Computed values

pseudomorphic Zr on V(100); RPBE (remark: the same calculation in r2SCAN+rVV10 missed its lab check on wetting; the slab's magnetism may be an artefact); formation energy per atom of monolayer 1 relative to the unstrained bulk metal (negative = wetting): -0.36 eV; film growth energy per atom for monolayer 2, referenced to the relaxed bulk metal: 0.31 eV; film growth energy per atom for monolayer 3, referenced to the relaxed bulk metal: -0.10 eV; surface energy change Δγ at 1 ML, with the film metal referenced to its bulk: -0.64 J/m²; E_b(1 ML) = (E_slab + N E_atom − E_ML/slab)/N: 6.02 eV; subsurface burial energy of the first monolayer, per atom (negative if burial is favored): 1.11 eV
Gd in place of Hf at the 180° domain wall on (100) in polar orthorhombic (Pca21) HfO2, with the tetragonal pattern kept and the polar layers in register, charge -1, defect at (0.5, 0, 0.5) of the non-polar parent's cell, one defect per 51 Å² of wall, wall moving with oxygen staying in its cation tetrahedron; LDA on r2SCAN+rVV10 geometries (remark: not checked against measurements; depends on the cell's width); energy barrier for moving the defect-free domain wall over the same wall area: 0.316 eV
diamond cubic Si [Fd-3m], Co on Si's site, charge -2, spin 3/2, about Td symmetry, nucleus: Si with 4 Si at 2.36 Å, 5.44 Å from the atom with the most spin, mean of 6 alike; HSE (remark: sensitive to the k-mesh); net unpaired spin inside the atomic Voronoi polyhedron: 0.001 electrons
MoO2(NH2)Cl2 adsorbed on Mo/N-terminated β-Mo2N(001); rev-vdW-DF2; N–H bond length in the adsorbate: 1.02 Å; max. Mo-O bond length (adsorbate): 1.92 Å
amorphous silicon oxyfluoride (SiOF) whose F atomic fraction is 7% (represented by Si36F8O68), reaction Si-O + HCl → Si-Cl + H-O of one molecule with one Si-O bond, at one 1.62 Å bond picked for a low transition state, with the attacked Si bonded to 4 O, and the leaving O to 2 Si at an angle of 131° to the bond; rev-vdW-DF2 on r2SCAN+rVV10 geometries (remark: barely checked against measurements; the glass is a bond-switching model; probably about 0.2 eV too low, to judge by coupled cluster on molecules; leaves out any barrier to the bond's final parting; a higher saddle may lie on the way); saddle-point energy (isolated molecule + pristine glass taken as zero): 0.85 eV; E_act with respect to the molecule's most favorable state next to the bond: 1.14 eV
monoclinic (P21/c) Hf0.5Zr0.5O2 with Ca on 3.12% of the cation sites and compensating vacancies on 1.56% of the O sites, clamped to the polar phase's (111) plane at 0% biaxial strain, in its own lowest orientation, one quasi-random Zr16Hf15CaO63 cell; r2SCAN+rVV10 (remark: not checked against measurements; the monoclinic phase is strongly distorted); calculated energy gap (counting any defect levels): 4.23 eV
dissociation of adsorbed CH2OH into CHOH* and H* on Si-terminated t-WSi2(112) (tetragonal); harmonic transition-state theory on optB88-vdW//rev-vdW-DF2 (remark: the same calculation in rev-vdW-DF2 missed its lab check on barriers); log₁₀ of the forward rate constant k_f (s⁻¹) at 200 °C: -3.1; log₁₀ of the forward rate constant k_f (s⁻¹) at 300 °C: -0.4; log₁₀ of the forward rate constant k_f (s⁻¹) at 400 °C: 1.6
aluminium nitride [P6_3mc, #186], ordered Y-for-Al substitution (1 per 6 Al sites), wurtzite structure, neutral Al5YN6 cell of symmetry P31m, in tension along [0001], other stresses relaxed; r²SCAN; ε_trans along [2-1-10] at ε_axial = +14.3%: -2.1 %; ε_trans along [2-1-10] at ε_axial = +15%: -2.2 %; ε_trans along [2-1-10] at ε_axial = +15.6%: -2.2 %; ε_trans along [2-1-10] at ε_axial = +16.2%: -2.2 %